When B1 magnesium selenide is calculated with AM05 (remark: doubtful: it includes the strain energy of another functional's geometry), the energy relative to the NiAs type structure is -7.07 meV/atom.